Simulation summary

## Br8CuMn3 [C2/m]
HSE06 results
calculated band gap: 0.78 eV

## Ga4Se3Te [P6_3mc]
DD-r2SCANH with spin-orbit coupling results
calculated band gap: 1.51 eV